{"compound": "V2MnAg2BaO8", "space_group": "P-3", "system": "transition: Curie", "method": "HSE06 fit to orders", "mean-field Curie temperature by the fit to orders in HSE06 [K]": 3, "Curie-Weiss temperature by the fit to orders in HSE06 [K]": 3, "magnon bandwidth by the fit to orders in HSE06 [meV]": 0.000, "spin-wave stiffness by the fit to orders in HSE06 [meV Å²]": 1}